| compound | case | functional | remark | result |
|---|---|---|---|---|
| Si(100)-(2×1), with one H on each dimer atom | surface Si atom (bonded to 3 Si, and to O of the adsorbate; level with the adsorbate-free surface's top heavy atom) beside reacted HCHO (turned into CH3O (with H from the slab, on Si)), coverage 0.85 per nm² | HSE06 ΔSCF on r2SCAN+rVV10 geometries | other products may be lower | BE(Si 2p3/2) relative to E$_{vac}$ of the surface prior to adsorption (single-line experimental calibration) 104.74 eV; silicon 2p3/2 core-electron binding energy shift (ΔCEBE) from the same level in the substrate 0.83 eV |
| (101)-oriented α-cristobalite SiO$_{2}$ with a single-silanol surface concentration of 4.9 × 10¹⁴ cm⁻² | surface Si atom (bonded to 3 O, and to F of the adsorbate; 1.8 Å below the adsorbate-free surface's top heavy atom) beside reacted XeF2 (split into FHOXe (with OH from the slab, with no bond to the surface) and F (on Si)), surface concentration Γ = 0.61 nm⁻² | r2SCAN ΔSCF on r2SCAN+rVV10 geometries | its lab check passed, but had no case like this; other products may be lower | BE(Si 2p3/2) relative to E$_{vac}$ of the surface prior to adsorption (single-line experimental calibration) 109.10 eV; silicon 2p3/2 core-electron binding energy shift (ΔCEBE) from the same level in the substrate 0.45 eV; Si 2p3/2 XPS shift due to initial-state effects, measured from the substrate's own peak 0.26 eV; final-state contribution to the Si 2p3/2 core-level shift relative to the substrate peak 0.19 eV |